formula & space group & case & method & d(Zn–Al) for the 2nd–3rd nearest Al atoms [angstrom] & bond-stretching force constant between zinc and each of its 2nd to 3rd closest aluminum atoms [eV/Å²] & interatomic distance r between Zn and its 4th–5th closest Al atoms [angstrom] & Zn–Al stretching force constant for the 4th to 5th nearest Al atoms [eV/Å²] \\
\hline
wurtzite AlN & P63mc & interstitial Zn, neutral & r2SCAN meta-GGA & 2.33 & 8.1 & 2.45 & 4.8 \\